Simulation summary

Q: What does r²SCAN give for VMnAs2 in P-3m1?
A: The unsigned quadrupole coupling constant (QCC) of Mn is 26.9 MHz, the maximum manganese nuclear quadrupole resonance (NQR) frequency is 8.06 MHz, the EFG V_zz (As) is 1.22 ×10²¹ V/m², the arsenic electric field gradient (EFG) asymmetry parameter is 0.42, the unsigned quadrupole coupling constant (QCC) of As is 9.14 MHz and the maximum arsenic nuclear quadrupole resonance (NQR) frequency is 4.70 MHz.

Task: estimate the r²SCAN result for monoclinic LiCa2InO4 in P2/m, No. 10.
Answer: unsigned quadrupole coupling constant (QCC) of In 222 MHz and maximum indium nuclear quadrupole resonance (NQR) frequency 36.8 MHz

Q: What does r2SCAN+rVV10 give for tetragonal Ba5AuBi2O in P4/mmm, No. 123?
A: The unsigned quadrupole coupling constant (QCC) of O is 3.51 MHz and the maximum oxygen nuclear quadrupole resonance (NQR) frequency is 1.05 MHz.

Task: estimate the r²SCAN result for hexagonal ZrRhAl in P-62m, No. 189.
Answer: unsigned quadrupole coupling constant (QCC) of Al 2.29 MHz and maximum aluminum nuclear quadrupole resonance (NQR) frequency 0.653 MHz

Task: estimate the r²SCAN result for tetragonal GdCuAl3 in I4mm, No. 107.
Answer: unsigned quadrupole coupling constant (QCC) of Cu 3.99 MHz and maximum copper nuclear quadrupole resonance (NQR) frequency 2.00 MHz

Q: What does r²SCAN give for trigonal ZnSb2O6 in P-31m, No. 162?
A: The unsigned quadrupole coupling constant (QCC) of Sb is 82.5 MHz, the maximum antimony nuclear quadrupole resonance (NQR) frequency is 24.7 MHz, the EFG V_zz (O) is -11.6 ×10²¹ V/m², the oxygen electric field gradient (EFG) asymmetry parameter is 0.27, the unsigned quadrupole coupling constant (QCC) of O is 7.16 MHz and the maximum oxygen nuclear quadrupole resonance (NQR) frequency is 2.12 MHz.

Task: estimate the r²SCAN result for trigonal MnPt2O6 in P-31m, No. 162.
Answer: unsigned quadrupole coupling constant (QCC) of O 9.59 MHz and maximum oxygen nuclear quadrupole resonance (NQR) frequency 2.86 MHz

Task: estimate the r2SCAN+U+rVV10 result for triclinic C12H22Cl2CoN2O12 in P-1, No. 2.
Answer: unsigned quadrupole coupling constant (QCC) of Co 116 MHz, maximum cobalt nuclear quadrupole resonance (NQR) frequency 23.8 MHz, EFG V_zz (Cl) 35.0 ×10²¹ V/m², chlorine electric field gradient (EFG) asymmetry parameter 0.16, unsigned quadrupole coupling constant (QCC) of Cl 69.1 MHz and maximum chlorine nuclear quadrupole resonance (NQR) frequency 34.7 MHz

Task: estimate the r²SCAN result for tetragonal CaPd4Ga2 in P4_2/mnm, No. 136.
Answer: unsigned quadrupole coupling constant (QCC) of Pd 82.3 MHz, maximum palladium nuclear quadrupole resonance (NQR) frequency 24.1 MHz, EFG V_zz (Ga) 6.51 ×10²¹ V/m², gallium electric field gradient (EFG) asymmetry parameter 0.09, unsigned quadrupole coupling constant (QCC) of Ga 26.9 MHz and maximum gallium nuclear quadrupole resonance (NQR) frequency 13.5 MHz

Q: What does r2SCAN+rVV10 give for Pb6Sb2AsI3 in C2/m?
A: The unsigned quadrupole coupling constant (QCC) of As is 15.6 MHz and the maximum arsenic nuclear quadrupole resonance (NQR) frequency is 7.81 MHz.

Task: estimate the r²SCAN result for orthorhombic La2GaGe in Amm2, No. 38.
Answer: unsigned quadrupole coupling constant (QCC) of Ge 29.6 MHz and maximum germanium nuclear quadrupole resonance (NQR) frequency 4.74 MHz

Task: estimate the r²SCAN result for orthorhombic Pt3In2Ge in Cmcm, No. 63.
Answer: unsigned quadrupole coupling constant (QCC) of Ge 28.0 MHz and maximum germanium nuclear quadrupole resonance (NQR) frequency 4.49 MHz

Task: estimate the r²SCAN result for Ba2In3GaAl4 in P-4m2.
Answer: unsigned quadrupole coupling constant (QCC) of Ga 29.8 MHz and maximum gallium nuclear quadrupole resonance (NQR) frequency 14.9 MHz

Task: estimate the r²SCAN result for orthorhombic Ca2MgZn in Cmcm, No. 63.
Answer: unsigned quadrupole coupling constant (QCC) of Mg 4.40 MHz, maximum magnesium nuclear quadrupole resonance (NQR) frequency 1.27 MHz, EFG V_zz (Zn) -0.74 ×10²¹ V/m², zinc electric field gradient (EFG) asymmetry parameter 0.91, unsigned quadrupole coupling constant (QCC) of Zn 2.19 MHz and maximum zinc nuclear quadrupole resonance (NQR) frequency 0.588 MHz

Q: What does r²SCAN give for CaLaY2Ru in P4/mmm?
A: The unsigned quadrupole coupling constant (QCC) of Ru is 12.7 MHz and the maximum ruthenium nuclear quadrupole resonance (NQR) frequency is 3.82 MHz.

Q: What does r²SCAN give for trigonal BaLaMg2Sn2 in P-3m1, No. 164?
A: The unsigned quadrupole coupling constant (QCC) of La is 1.43 MHz, the maximum lanthanum nuclear quadrupole resonance (NQR) frequency is 0.307 MHz, the EFG V_zz (Mg) is 2.28 ×10²¹ V/m², the magnesium electric field gradient (EFG) asymmetry parameter is 0.00, the unsigned quadrupole coupling constant (QCC) of Mg is 11.0 MHz and the maximum magnesium nuclear quadrupole resonance (NQR) frequency is 3.29 MHz.